Computed values

monoclinic Zn9Zr2Y (C2/m) was studied in BLYP, where its D(E) averaged from about 0.4 eV below to about 0.4 eV above EF equals 0.683 states/eV per atom. Within TM, hexagonal In2PdHf6 (P-62m) is found to have a D(E) averaged from about 0.4 eV below to about 0.4 eV above EF of 0.936 states/eV per atom. Within r²SCAN, orthorhombic ordered Ta0.5Nb0.5WCo3Ni3 (Imm2) is found to have a D(E) averaged from about 0.4 eV below to about 0.4 eV above EF of 0.680 states/eV per atom and a mixing energy relative to TaWCo3Ni3 and NbWCo3Ni3 in the Amm2 structure of -0.026 meV atom⁻¹. Within HSE, W substituting for Mn in TiVCrMn (P4mm) (1 in 8) (remark: doubtful: this method may have relaxed the cell to another structure than the given one) is found to have a D(E) averaged from about 0.4 eV below to about 0.4 eV above EF of 0.768 states/eV per atom. A neutral Al vacancy (V_Al) (site 4 of 5) in tetragonal Al7AgCa2 (P4mm) (cell size N_atoms = 40) was studied in r2SCAN+SOC, where its D(E) averaged from about 0.4 eV below to about 0.4 eV above EF equals 0.277 states/eV per atom. Within HISS, a Sn-on-Al substitution (Sn_Al) (site 1 of 3) in hexagonal Al5W (P6_322) (1/30 substitution) is found to have a D(E) averaged from about 0.4 eV below to about 0.4 eV above EF of 0.170 states/eV per atom. Within GGA-PBEsol, cubic perovskite SrFeO3 (Pm-3m) (remark: doubtful) is found to have a D(E) averaged from about 0.4 eV below to about 0.4 eV above EF of 0.260 states/eV per atom and an electron spin polarization in an energy window around EF of -33.34 %. Within r²SCAN, a Sr-on-Hf substitution (Sr_Hf) in tetragonal Hf2Ge (I4/mcm) (1/16 substitution) is found to have a D(E) averaged from about 0.4 eV below to about 0.4 eV above EF of 0.536 states/eV per atom. Ag substituting for Pt in Ir3Pt (C2/m) (1 in 9) was studied in HSE, where its D(E) averaged from about 0.4 eV below to about 0.4 eV above EF equals 0.772 states/eV per atom. Within rSCAN, a neutral Ge vacancy (V_Ge) (next to 4 Ge) in cubic Ge7C (P-43m) (cell size N_atoms = 32) is found to have a D(E) averaged from about 0.4 eV below to about 0.4 eV above EF of 0.234 states/eV per atom. A Pt-on-Fe substitution (Pt_Fe) in D019 GaFe3 (doped with 16.7% platinum) was studied in AM05+SOC, where its D(E) averaged from about 0.4 eV below to about 0.4 eV above EF equals 0.725 states/eV per atom, its total spin magnetic moment of the cell equals 11.79 μ_B, its highest spin moment of any atom equals 2.412 μ_B and its maximum on-site orbital magnetic moment (absolute value) equals 0.076 μ_B. Within DFT-LDA, a neutral Sb vacancy (V_Sb) in hexagonal Sc3C2Sb (P6_3/mmc) (cell size N_atoms = 36) (remark: doubtful: the average over energy may be far from the value at the Fermi level itself, and can even change the other way) is found to have a D(E) averaged from about 0.4 eV below to about 0.4 eV above EF of 0.529 states/eV per atom.